DFT results

With transition-state theory on optB88-vdW//r²SCAN+rVV10 (no better than guessing on published processes), we obtain for the initial uptake of MoCl5 after the inhibitor aniline (100 Pa; a layer with a one-molecule gap in each cell wherever it stays) on bare Mo(110) versus α-cristobalite SiO2(101) with 4.9 NH2 per nm² (precursor at 10 Pa) (remark: r2SCAN+rVV10 missed its lab check on sticking probabilities; first steps on ideal surfaces, not a film's selectivity; the slab has a lower form; this approach missed its lab check on selectivity; uptake on Mo(110) may be too high) a log10 of the uptake rate on Mo(110) over that on aminated cristobalite (250 °C) of 0.0, a log10 of the uptake rate on Mo(110) over that on aminated cristobalite (400 °C) of 0.0 and a log10 of the uptake rate on Mo(110) over that on aminated cristobalite (550 °C) of 0.1.